Calculated properties

| Formula | System | Functional | Remark | ΔE‡ (from the adsorbed state) [eV] | Apparent activation energy (TS relative to the separated reactants) [eV] | Eb,rev referenced to the adsorbed products [eV] | Overall barrier height, largest energy difference between any state and a later, higher one, counting desorption [eV] |
|---|---|---|---|---|---|---|---|
| silanol-terminated SiO₂(101) in the α-cristobalite structure, αOH = 4.9 OH/nm² (single silanols only) | reaction O-Zr(NMe2)3* + H2O + H2O → O-Zr(NMe2)2(OH)* + HNMe2 + H2O (co-reactant's ligand exchange; following O-H* + Zr(NMe2)4 → O-Zr(NMe2)3* + HNMe2; the grafted Zr is bonded to one O and one OH of the surface), surface supercell of 1.63 nm² | HSE06-D3(BJ)//r2SCAN+rVV10 | r2SCAN+rVV10 missed its lab check on barriers; a barrierless path may exist | 0.26 | -0.87 | 0.65 | 0.96 |